First-principles data

Compound & System & Method & Co-N(ring) bond order (Wiberg) & Wiberg bond order of the Co–hydroxide bond & Smallest Wiberg bond order among the Co–OH2 bonds & WBI_max(Co–OH₂) \\
\hline
aqueous [Co(C3H4N2)(OH)(H2O)4]²⁺ & octahedral, singlet, ligand bound by 1 ring N, protonated at ring N; ligand, in any protonation state: pyrazole & ωB97M-V/SMD//B3LYP-D4 with no outer waters & 0.45 & 0.59 & 0.24 & 0.34 \\